Computed values

According to PBEsol on HSE06 geometries, Cl on O's site next to F on O's site in monoclinic ZrO2 (space group P21/c) (charge +1, spin 1/2, on the O site with 3 Zr at a mean 2.09 Å and the O site with 3 Zr at a mean 2.09 Å, about C1 symmetry, nucleus: O with 4 Zr at 2.17 to 2.26 Å, 2.17 Å from the atom with the most spin) has a ¹⁷O A_iso of 0.81 MHz, an A_dip(¹⁷O) (A∥ = A_iso + 2A_dip) of -2.48 MHz, a ¹⁷O quadrupolar coupling constant CQ of -0.99 MHz and a net spin within the atom's Voronoi cell of 0.033 electrons. According to r²SCAN on HSE06 geometries, a N–Ta defect pair (N_O–Ta_Hf) in ferroelectric orthorhombic HfO2 (charge +1, spin 1/2, on the O site with 3 Hf at a mean 2.10 Å, about C1 symmetry, nucleus: O with 1 Ta at 2.07 Å and 2 Hf at 2.08 to 2.18 Å, 2.63 Å from the atom with the most spin) (remark: the electron may be partly the host's own; in a test radical the isotropic part was over 25% off the all-electron value) has a ¹⁷O A_iso of -9.04 MHz and an A_dip(¹⁷O) (A∥ = A_iso + 2A_dip) of -7.09 MHz. According to r²SCAN on HSE06 geometries, Mg on Al's site in theta-Al2O3 (space group C2/m) (charge +1, spin 1, on the Al site with 6 O at a mean 1.93 Å, about Cs symmetry, nucleus: O with 2 Al at 1.73 Å and 1 Mg at 1.94 Å, 2.82 Å from the atom with the most spin) (remark: in a test radical the isotropic part was over 25% off the all-electron value) has a ¹⁷O A_iso of -5.94 MHz and an A_dip(¹⁷O) (A∥ = A_iso + 2A_dip) of -5.37 MHz. According to r²SCAN on HSE06 geometries, a Zr–Zr defect pair (Zr_Y–Zr_Y) in C-type Y2O3 (charge -1, spin 1/2, on the Y site with 6 O at a mean 2.28 Å and the Y site with 6 O at a mean 2.28 Å, about C1 symmetry, nucleus: O with 4 Y at 2.24 to 2.34 Å, 4.05 Å from the atom with the most spin) (remark: in a test radical the isotropic part was over 25% off the all-electron value) has a ¹⁷O A_iso of -11.6 MHz and an A_dip(¹⁷O) (A∥ = A_iso + 2A_dip) of -2.69 MHz. At the HSE level, a substitutional Pd impurity at the Ga site (Pd_Ga) in beta-Ga2O3 (charge -1, spin 1, on the Ga site with 6 O at a mean 2.00 Å, about Cs symmetry, nucleus: O with 2 Ga at 1.79 Å and 1 Pd at 2.12 Å, 2.12 Å from the atom with the most spin) shows a ¹⁷O A_iso of -47.5 MHz, an A_dip(¹⁷O) (A∥ = A_iso + 2A_dip) of -5.97 MHz, a ¹⁷O quadrupolar coupling constant CQ of 6.65 MHz, a η_EFG of 0.23, a net spin within the atom's Voronoi cell of 0.071 electrons and a net s-electron spin within the atom's projector augmented-wave sphere of 0.011 electrons.